Computed values

r²SCAN gives HfTa₄W₂C₇ (R3m, #160) a density of states within about 0.4 eV of the Fermi level of 0.324 states/eV per atom.
r²SCAN gives RuCoIr₂Si₈ (P2/m, #10) a density of states within about 0.4 eV of the Fermi level of 0.373 states/eV per atom.
PBE gives B2 MnNi (Pm-3m) (remark: not the ground state) a density of states within about 0.4 eV of the Fermi level of 0.868 states/eV per atom and a largest spin moment on one atom of 3.312 μB.
PBEsol gives Nb₂PtNiSi₂ (P2₁/m, #11) a density of states within about 0.4 eV of the Fermi level of 0.519 states/eV per atom.
AM05 predicts that BaPdO₂ (P4/mmm, #123) (remark: doubtful) has a density of states within about 0.4 eV of the Fermi level of 0.552 states/eV per atom.
PBEsol gives HfNiSi4 (P2/c) a density of states within about 0.4 eV of the Fermi level of 0.316 states/eV per atom.
PBE gives TaNbAl₁₀ (P312, #149) (remark: doubtful) a density of states within about 0.4 eV of the Fermi level of 0.489 states/eV per atom.
PBE gives HfV₃O₈ (C2/m, #12) a density of states within about 0.4 eV of the Fermi level of 0.533 states/eV per atom, a spin polarisation near the Fermi level of 95.13 % and a largest spin moment on one atom of 1.066 μB.
PBEsol gives Co2Ni3Si10 (Immm) (+2.4% uniaxial strain along [010]) a density of states within about 0.4 eV of the Fermi level of 0.174 states/eV per atom, an energy relative to the unstrained cell of 3.446 meV/atom and a uniaxial stress, positive in tension of 3.375 GPa.
Experiment gives unstrained HgMn (Pm-3m) an ordered moment of 3.7 μB (powder, for Mn, neutron diffraction). revPBE gives HgMn (P4/mmm, #123) (on the lattice of PtMn) a density of states within about 0.4 eV of the Fermi level of 0.708 states/eV per atom and a largest spin moment on one atom of 3.066 μB.
optB86b-vdW gives GeSi9C2 (P3m1) (+2.25% biaxial strain in the (0001) plane) a density of states within about 0.4 eV of the Fermi level of 0.079 states/eV per atom.
PBE predicts that Mo₄S₇Se (R3m, #160) has a density of states within about 0.4 eV of the Fermi level of 0.611 states/eV per atom.
PBEsol gives W₃CrN₄ (C2/m, #12) (at 10 GPa) a density of states within about 0.4 eV of the Fermi level of 0.487 states/eV per atom and a largest spin moment on one atom of 0.855 μB.
PBE predicts that WSeTe (Pm, #6) has a density of states within about 0.4 eV of the Fermi level of 0.297 states/eV per atom.
rSCAN predicts that NaLaVO4 (I4mm) (spins ferromagnetic) (remark: doubtful) has a density of states within about 0.4 eV of the Fermi level of 0.358 states/eV per atom and a spin polarisation near the Fermi level of 96.83 %.
r²SCAN gives Nb₃WO₈ (C2/m, #12) (-0.75% biaxial strain in the (001) plane) a density of states within about 0.4 eV of the Fermi level of 0.416 states/eV per atom, an energy relative to the unstrained cell of 1.206 meV/atom and a mean in-plane stress, positive in tension of -2.253 GPa.
rev-vdW-DF2 predicts that TaV₂ReS₈ (P2/m, #10) has a density of states within about 0.4 eV of the Fermi level of 0.572 states/eV per atom.
PBEsol predicts that SrHfBi₂Sb₂ (Aem2, #39) (+3% biaxial strain in the (100) plane, other dimensions held) has a density of states within about 0.4 eV of the Fermi level of 0.563 states/eV per atom and a mean in-plane stress, positive in tension of 3.511 GPa.
PBE+D3(BJ) gives As₂AlB₃N₆ (P3m1, #156) (at 6 GPa) a density of states within about 0.4 eV of the Fermi level of 0.176 states/eV per atom.
SCAN gives TaMo₃As₄ (Cmc2₁, #36) (+6.75% shear strain between [001] and [010]) a density of states within about 0.4 eV of the Fermi level of 0.543 states/eV per atom.
r²SCAN predicts that PbSn2 (P2) (remark: doubtful) has a density of states within about 0.4 eV of the Fermi level of 0.438 states/eV per atom.
PBE+D3(BJ) predicts that TaW₂SnSe₃S₅ (P3m1, #156) (+2.4% biaxial strain in the (0001) plane, other dimensions held) (remark: doubtful: the result may owe much to the strain of another method's geometry) has a density of states within about 0.4 eV of the Fermi level of 0.311 states/eV per atom.
LDA gives η′-Cu₆Sn₅ (-3% biaxial strain in the (001) plane) a density of states within about 0.4 eV of the Fermi level of 0.307 states/eV per atom, an energy relative to the unstrained cell of 17.56 meV/atom and a mean in-plane stress, positive in tension of -5.417 GPa.
r²SCAN predicts that Hf₃Ni₂Si₃ (Cmcm, #63) (+0.8% biaxial strain in the (010) plane) has a density of states within about 0.4 eV of the Fermi level of 0.477 states/eV per atom, an energy relative to the unstrained cell of 1.670 meV/atom and a mean in-plane stress, positive in tension of 2.268 GPa.
PBEsol predicts that Ba₂TaSnO₆ (P4/mmm, #123) (+1.5% biaxial strain in the (001) plane) has a density of states within about 0.4 eV of the Fermi level of 0.164 states/eV per atom and a mean in-plane stress, positive in tension of 4.980 GPa.
PBE predicts that Zn6SSe5 (C2/m) (remark: doubtful) has a density of states within about 0.4 eV of the Fermi level of 0.217 states/eV per atom.
r²SCAN gives HfTiNbN3 (P-3m1) a density of states within about 0.4 eV of the Fermi level of 0.387 states/eV per atom.
PBEsol predicts that HfSn₃Se₈ (P1, #1) has a density of states within about 0.4 eV of the Fermi level of 0.379 states/eV per atom.
PBE gives AuPdSn₂ (P-31m, #162) (on the lattice of AuCuSn2) (remark: doubtful) a density of states within about 0.4 eV of the Fermi level of 0.397 states/eV per atom.
PBE predicts that Sc8P3I3 (C2/m) (-0.5% uniaxial strain along [001]) has a density of states within about 0.4 eV of the Fermi level of 0.811 states/eV per atom, an energy relative to the unstrained cell of 0.101 meV/atom and a uniaxial stress, positive in tension of -0.326 GPa.
LDA predicts that CdMnPI (Cm) (+2% biaxial strain in the (001) plane, other dimensions held) has a density of states within about 0.4 eV of the Fermi level of 0.390 states/eV per atom, a largest spin moment on one atom of 3.703 μB, an energy relative to the unstrained cell of 2.628 meV/atom and a mean in-plane stress, positive in tension of 0.828 GPa.
PW91 predicts that RuCo₂Ni₂Si₁₀ (I4mm, #107) has a density of states within about 0.4 eV of the Fermi level of 0.290 states/eV per atom.